According to DFT-r2SCAN, a neutral Sc vacancy (V_{Sc}) in ScRuGa5 [P4/mmm, tetragonal] (28-atom cell, from the pure elements) has a formation enthalpy of 2.83 eV.
According to DFT-r2SCAN, a neutral In-on-vanadium antisite (In_{V}) in InVO4 (indium vanadate) [Pnc2, orthorhombic] (24-atom cell, from the pure elements) has a formation enthalpy of 7.19 eV.